Calculated properties

Hg3S2Se2Te2Zn3 in Cm by vdW-DF-C09 (remark: doubtful: it includes the strain energy of another functional's geometry) => energy of mixing from Hg3Zn3Se4Te2 and Hg3Zn3S4Te2 in the Cm structure -7.403 meV/atom
Hg3SSe3Te2Zn3 in Cm by DFT (PBEsol) => energy of mixing from Hg3Zn3Se4Te2 and Hg3Zn3S4Te2 in the Cm structure -3.531 meV/atom